Crystal; System; Method; Remark; Total electron-impact ionization cross section at 100 eV [Å²]; Total electron-impact ionization cross section at 200 eV [Å²]; Total electron-impact ionization cross section at 500 eV [Å²]; Total electron-impact ionization cross section at 1000 eV [Å²]
gaseous Ga(NCO); name: (isocyanato)gallium; binary-encounter-Bethe (BEB) theory on Hartree-Fock orbitals with an ωB97M-V threshold; not checked against measurements; 7.02; 5.95; 3.81; 2.43
gaseous HfH2Cl2; name: dichlorodihydridohafnium; binary-encounter-Bethe (BEB) theory on Hartree-Fock orbitals with an ωB97M-V threshold; "not checked against measurements; Hartree-Fock's electronic state may differ from DFT's"; 10.3; 7.99; 4.61; 2.77
gaseous SnF4(C2H4); name: (ethylene)tetrafluorotin; binary-encounter-Bethe (BEB) theory on Hartree-Fock orbitals with an ωB97M-V threshold; not checked against measurements; 10.7; 9.48; 6.09; 3.83
gaseous SiO(OH)2; name: dihydroxooxosilicon; binary-encounter-Bethe (BEB) theory on Hartree-Fock orbitals with an ωB97M-V threshold; not checked against measurements; 7.37; 6.29; 3.91; 2.42
gaseous SiH3(nPr); name: propylsilane; binary-encounter-Bethe (BEB) theory on Hartree-Fock orbitals with an ωB97M-V threshold; not checked against measurements; 11.9; 9.18; 5.27; 3.16
gaseous IF6; name: iodine hexafluoride; binary-encounter-Bethe (BEB) theory on Hartree-Fock orbitals with an ωB97M-V threshold; "not checked against measurements; its ionization threshold is unsure"; 8.38; 8.02; 5.46; 3.52
gaseous TaH2Cl3; name: trichlorodihydridotantalum; binary-encounter-Bethe (BEB) theory on Hartree-Fock orbitals with an ωB97M-V threshold; "not checked against measurements; Hartree-Fock's electronic state may differ from DFT's"; 13.1; 10.3; 5.95; 3.58
gaseous BH3(PH3); name: trihydrido(phosphine)boron; binary-encounter-Bethe (BEB) theory on Hartree-Fock orbitals with an ωB97M-V threshold; not checked against measurements; 7.63; 5.69; 3.18; 1.89
gaseous PCl2(NCO); name: dichloro(isocyanato)phosphine; binary-encounter-Bethe (BEB) theory on Hartree-Fock orbitals with an ωB97M-V threshold; not checked against measurements; 12.3; 9.88; 5.86; 3.56
gaseous SiOBr2; name: dibromooxosilicon; binary-encounter-Bethe (BEB) theory on Hartree-Fock orbitals with an ωB97M-V threshold; not checked against measurements; 10.5; 8.23; 4.76; 2.87
gaseous HfF3(NH2); name: amidotrifluorohafnium; binary-encounter-Bethe (BEB) theory on Hartree-Fock orbitals with an ωB97M-V threshold; "not checked against measurements; Hartree-Fock's electronic state may differ from DFT's"; 8.39; 7.55; 4.91; 3.11
gaseous BCl3(NMe3); name: trichloro(trimethylamine)boron; binary-encounter-Bethe (BEB) theory on Hartree-Fock orbitals with an ωB97M-V threshold; not checked against measurements; 20.3; 16.0; 9.30; 5.61
gaseous BCl2(OMe); name: dichloro(methoxy)borane; binary-encounter-Bethe (BEB) theory on Hartree-Fock orbitals with an ωB97M-V threshold; not checked against measurements; 11.2; 8.98; 5.30; 3.22
gaseous Ge(OMe)4; name: tetramethoxygermane; binary-encounter-Bethe (BEB) theory on Hartree-Fock orbitals with an ωB97M-V threshold; not checked against measurements; 19.6; 16.2; 9.83; 6.04
gaseous IrO2F2; name: difluorodioxoiridium; binary-encounter-Bethe (BEB) theory on Hartree-Fock orbitals with an ωB97M-V threshold; "not checked against measurements; its ionization threshold is unsure; Hartree-Fock's electronic state may differ from DFT's"; 8.09; 7.44; 4.92; 3.13
gaseous C6F6; name: hexafluorobenzene; binary-encounter-Bethe (BEB) theory on Hartree-Fock orbitals with an ωB97M-V threshold; not checked against measurements; 13.7; 12.5; 8.17; 5.19
gaseous InF; name: indium monofluoride; binary-encounter-Bethe (BEB) theory on Hartree-Fock orbitals with an ωB97M-V threshold; not checked against measurements; 4.88; 4.32; 2.84; 1.81
gaseous AsFBr2; name: dibromofluoroarsine; binary-encounter-Bethe (BEB) theory on Hartree-Fock orbitals with an ωB97M-V threshold; not checked against measurements; 11.0; 8.55; 4.95; 2.98
gaseous TiCl(OH)3; name: chlorotrihydroxotitanium; binary-encounter-Bethe (BEB) theory on Hartree-Fock orbitals with an ωB97M-V threshold; "not checked against measurements; Hartree-Fock's electronic state may differ from DFT's"; 11.3; 9.45; 5.81; 3.59
gaseous TaCl4(OtBu); name: (tert-butoxo)tetrachlorotantalum; binary-encounter-Bethe (BEB) theory on Hartree-Fock orbitals with an ωB97M-V threshold; "not checked against measurements; its ionization threshold is unsure; Hartree-Fock's electronic state may differ from DFT's"; 25.8; 20.6; 12.1; 7.35
gaseous ReO2Cl; name: chlorodioxorhenium; binary-encounter-Bethe (BEB) theory on Hartree-Fock orbitals with an ωB97M-V threshold; "not checked against measurements; Hartree-Fock's electronic state may differ from DFT's"; 9.16; 7.72; 4.75; 2.94
gaseous TiCl3(OEt); name: trichloro(ethoxo)titanium; binary-encounter-Bethe (BEB) theory on Hartree-Fock orbitals with an ωB97M-V threshold; "not checked against measurements; Hartree-Fock's electronic state may differ from DFT's"; 17.7; 14.2; 8.40; 5.11
gaseous ReF6; name: rhenium hexafluoride; binary-encounter-Bethe (BEB) theory on Hartree-Fock orbitals with an ωB97M-V threshold; "not checked against measurements; Hartree-Fock's electronic state may differ from DFT's"; 8.46; 8.22; 5.66; 3.66
gaseous TiF4(AsH3); name: (arsine)tetrafluorotitanium; binary-encounter-Bethe (BEB) theory on Hartree-Fock orbitals with an ωB97M-V threshold; "not checked against measurements; Hartree-Fock's electronic state may differ from DFT's"; 10.5; 9.21; 5.91; 3.73